DFT results

r2SCAN+rVV10 gives Ba2La4Bi3N2 (I4/mmm) a volume of 31.8 Å³/atom. r2SCAN+U predicts that Li2MnIrO6 (C2) has an electron effective mass of 10.00 m_e. r2SCAN gives ScZr11 (P6/mmm) a formation energy of 0.04 eV/atom. r2SCAN predicts that CuAu5 (P4/mmm) has a permittivity at 633 nm (ε1) of -9.4 and a permittivity at 633 nm (ε2) of 4.6. r2SCAN+rVV10 shifted to the HSE06 gap gives BaMgBiH (P3m1) a computed onset above band gap of 0.28 eV, an onset of direct absorption at 10 per μm of 2.51 eV, a direct absorption at 589 nm of 0.00 per μm and an efficiency of an ideal solar cell 0.5 μm thick by direct absorption of 14.2 %. r2SCAN+rVV10 gives KAgZrTeSe2 (P21/m) an electrons per atom (filled shells, K 3p) of 6.0, a band centre from the Fermi level (filled shells, K 3p) of -14.65 eV, an electrons per atom (filled shells, Ag 4d) of 9.8, a band centre from the Fermi level (filled shells, Ag 4d) of -4.97 eV, an electrons per atom (filled shells, Zr 4d) of 2.7 and an electrons per atom (filled shells, Te 5s) of 1.8. r2SCAN gives HfVSn (P4/nmm) a resistivity times mean free path along worst axis of 50.5 ×10⁻¹⁶ Ω m². r2SCAN predicts that YIn5 (Cmmm) has a field gradient Vzz (Y) of 0.19 ×10²¹ V/m² and a field gradient's asymmetry (Y) of 0.57. r2SCAN predicts that ordered Rb0.5Na0.5Li3SiO4 (C2/m) has a shear modulus of 42.9 GPa, a Young's modulus of 107 GPa, a Poisson ratio of 0.25, a density of 2.90 g/cm³, a hydrostatic bulk modulus of 70.9 GPa and a universal anisotropy index of 0.16. r2SCAN shifted to the HSE06 gap gives TlIr(PO4)2 (C2/m) a refractive index at long wavelengths of 2.50, an electronic permittivity of 6.24, a refractive index at 589 nm of 1.77, a birefringence at long wavelengths of 0.416, a birefringence at 589 nm of 1.549 and an onset of direct absorption at 1 per μm of 1.27 eV. GW (G0W0@r2SCAN) predicts that chalcopyrite-ordered GaSb0.5As0.5 has a computed band gap of 1.08 eV. Measurements on GaSb0.5As0.5 (alloy, F-43m) find a band gap of 0.81 eV. r2SCAN+rVV10 gives GeSb4Te4 (P-3m1) a bulk modulus of 37 GPa.